Simulation summary

Ta4CS5 (C2/m) was studied in r²SCAN, where its EFG V_zz (C) equals -0.95 ×10²¹ V/m² and its electric field gradient asymmetry η at the carbon nucleus equals 0.60.
Within r²SCAN+rVV10, CaAg2SiSe4 (I222) is found to have an EFG V_zz (Ag) of 12.2 ×10²¹ V/m², an electric field gradient asymmetry η at the silver nucleus of 0.80, an EFG V_zz (Ca) of -2.58 ×10²¹ V/m², an electric field gradient asymmetry η at the calcium nucleus of 0.03, a magnitude of the Ca quadrupole coupling constant of 2.55 MHz and a Ca NQR frequency ν_NQR (highest line) of 0.545 MHz.